DFT (r2SCAN) run on cubic magnesium germanide, bismuth substitutional on magnesium, 1/32 substitution finished: cell length a = 6.397 angstrom, average distance from the impurity site to the 4 nearest atoms = 2.911 angstrom, ΔV_atom/V_atom = 1.480 %
DFT (r2SCAN) run on Ti2NbCr3N6 in P3m1, #156 finished: electronic DOS in a window of about ±0.4 eV centered on the Fermi energy = 0.262 states/eV per atom, spin polarization near EF = -28.58 %, largest atomic spin magnetic moment = 2.533 μB
N12 run on YFBr2 in P63/mmc, #194, isolated sheet, 1L finished: ionisation energy = 7.29 eV
GAM run on ThLi2K2S4 in C2/m, #12 (remark: doubtful) finished: CBM effective mass = 3.87 mₑ
hybrid DFT (HSE06) run on Al3Ga4ZnCa2 in P-4m2, #115, neutral calcium vacancy defect, 30-atom host supercell finished: electronic DOS in a window of about ±0.4 eV centered on the Fermi energy = 0.208 states/eV per atom
HISS run on Ni5Al in P-62m, (10-10) surface, 14.9 Å film (remark: doubtful) finished: work function Φ = 4.32 eV
DFT (r2SCAN) run on CdCo3N in Pm-3m, #221, oxygen substitutional on nitrogen, 1/7 substitution (remark: doubtful: the cells may differ in a second way, such as a distortion that only some of them made, so their differences needn't come from the stated change) finished: ΔV_atom/V_atom = 1.590 %
hybrid DFT (HSE06) run on Y2Ge5(100) surface in Pmmn, #59, d_slab = 9.7 Å finished: computed Eg = 0.00 eV
r²SCAN+D3(BJ) run on As3Se4 in R-3m, sheet, 2 layers finished: work function Φ = 4.49 eV
DFT (r2SCAN) run on InAu2Sr in R-3m, #166, lead substitutional on indium, 1/8 substitution finished: electronic DOS in a window of about ±0.4 eV centered on the Fermi energy = 0.445 states/eV per atom
PBEsol+SOC run on AgCeAs2(100) surface in P4/nmm, #129, d_slab = 6.1 Å finished: surface energy σ = 1.35 J/m²
DFT (LDA) run on Ir4Ca4SO13 in C2, #5, distant dopant pair finished: electronic DOS in a window of about ±0.4 eV centered on the Fermi energy = 0.663 states/eV per atom